Calculated properties

## Ti2Ru2Co2ZnAl (P-4m2)
DFT (PBEsol) results
bulk modulus B: 212 GPa

## ordered Cu2CdSi0.5Ge0.5S4 (Amm2)
SevenNet-l3i5 (machine-learned potential) results
bulk modulus B: 67 GPa

## Li3AsSe4 (P-43m)
MACE-MPA-0 (machine-learned potential) results
bulk modulus B: 19 GPa

## ordered Cd0.6Zn0.4Se0.4Te0.6 (Imm2)
Stillinger-Weber (force field) results
bulk modulus B: 50 GPa

## Ba4AsTe2I (I4/mmm)
r2SCAN meta-GGA results
bulk modulus B: 29 GPa

## PbCd2S3 (C2/c)
PET-OMAD-S (machine-learned potential) results
bulk modulus B: 64 GPa

## Ti3MnPt12 (Im-3m), lattice parameters set to MnCr3Pt12 values
r2SCAN meta-GGA results
bulk modulus B: 269 GPa

## TiVInC (P6_3mc)
HSE06 hybrid DFT results
bulk modulus B: 148 GPa

## ScMnGe (Pnma)
DFT (PBEsol) results
remark: not the ground state
bulk modulus B: 103 GPa

## SrIr2O6 (P-31m)
MACE-MPA-0 (machine-learned potential) results
bulk modulus B: 83 GPa

## FeS (P-6m2)
DFT (PBEsol) results
remark: not the ground state
bulk modulus B: 104 GPa
observed: FeS (troilite, P-62c): bulk modulus 82 GPa (single crystal, 298 K, DAC XRD compression)

## NbZr2C2 (Immm)
SevenNet-0 (machine-learned potential) results
bulk modulus B: 193 GPa